amorphous InGaZnO4 of low density (5.53 g/cm³), O atom (bonded to 2 In and 1 Ga; 3.19 Å from the defect) at an O vacancy holding one H (charge +1; as H on metal; the missing O was bonded to 2 In, 1 Ga and 1 Zn; nearest metals Ga at 1.8 Å, In at 2.2 Å, In at 2.6 Å, Zn at 3.6 Å and Zn at 3.7 Å) by HSE06 on r2SCAN geometries (remark: such values missed their lab check; a learned potential made the glass; includes a lasting rearrangement of the glass) → C_Q(¹⁷O) 3.66 MHz